r2SCAN+rVV10 run on monoclinic SI2O6 (C2/c) finished: formation energy = -0.72 eV/atom